First-principles data

melt-quenched amorphous InGaZnO₄ (quench rate 270 K/ps), O atom (bonded to 2 Ga and 1 Zn at 1.82 to 1.99 Å), quenched structure 4, no defects
functional: HSE06 on r²SCAN geometries
remark: such values missed their lab check; a learned potential made the glass
oxygen-17 quadrupolar coupling C_Q: 5.65 MHz